First-principles data

initially clean InP(110) after adsorption of 4.1 N atoms per nm², 1.47 nm² cell by r²SCAN+rVV10 (remark: a rebuilt layer, which a real surface needn't reach; from a provisional projection) -> mean ICOHP of the intact back bonds to P before the modification (surface In bonded to 1 N of the added atoms) -4.45 eV, mean ICOHP of the intact back bonds to P after the modification (surface In bonded to 1 N of the added atoms) -4.31 eV